Calculated properties

| crystal | space group | system | theory | remark | result |
|---|---|---|---|---|---|
| tetragonal MgCd4Se5 | I-4 | - | the study of doping limits (r2SCAN+rVV10, against HSE06's band edges) | - | n-type Fermi-level limit below EC -0.67 eV; lowest Fermi level attainable by p-type doping, referenced to the VBM 0.05 eV |
| hexagonal BaMo3Se3 | P63/m | (10-10) surface plane | r2SCAN | - | surface formation energy 0.4 J/m2 |
| B | Pnnm, #58 | copper at a substitutional site | r2SCAN, against HSE06's band edges | - | donor CTL below the CB minimum 1.25 eV; acceptor CTL w.r.t. VBM 1.90 eV; distance of the deepest charge transition level from the closer band edge 0.97 eV |
| monoclinic InGa3N4 | Cm | Fe_Ga defect | the study of a defect (r2SCAN, against HSE06's band edges) | - | defect formation energy (DFE) with EF at the center of the band gap, under defect-favoring growth conditions 0.49 eV; defect formation energy at mid-gap on the lowest-energy site under the most favorable growth conditions 0.49 eV |
| dolomite-type SrSn(BO3)2 | - | (10-14) surface plane, atoms: as cut | r2SCAN | - | semi-local DFT ionization potential (IP) 7.40 eV; electron affinity χ from a semilocal functional 2.75 eV |
| monoclinic Tl2ThTe3 | P21/m | - | r2SCAN+rVV10 | - | shear modulus 15 GPa; Young's modulus (Y) 37 GPa |
| monoclinic SiO2 | Cm | As_Si defect | the study of a defect (r2SCAN, against HSE06's band edges) | - | defect formation energy (DFE) with EF at the center of the band gap, under defect-favoring growth conditions 1.81 eV |
| CsGaS2-mC16 | - | - | r2SCAN+rVV10 | - | computed minimum direct energy gap 3.81 eV |
| YVO4 | I41/amd | - | the study of doping limits (r2SCAN, against HSE06's band edges) | - | lowest Fermi level attainable by p-type doping, referenced to the VBM 0.93 eV; n-type Fermi-level limit below EC -0.97 eV |
| triclinic Ba4VN4 | P-1 | - | r2SCAN | - | bulk modulus B 38 GPa |
| hexagonal TiMoN2 | P-6m2 | - | r2SCAN | the magnetic order is undecided | site magnetic moment (max.) 0.16 Bohr magnetons; Js 0.10 T; magnitude of the spin polarization at the Fermi level 24 %; magnetic energy difference ΔE = E_other − EFM (lowest-energy other order) 0.2 meV per magnetic atom |
| tetragonal LiNiNbO4 | P4322 | - | r2SCAN+U | - | density 4.78 g cm⁻³; formation energy with respect to competing phases 44 meV/atom |